Calculated properties

AlCHfTa (P6̄m2) was studied in r2SCAN, where its mean atomic volume equals 15.2 Å³/atom. Mn₄RhTa (F4̄3m) was studied in r²SCAN+rVV10, where its mean atomic volume equals 12.1 Å³/atom.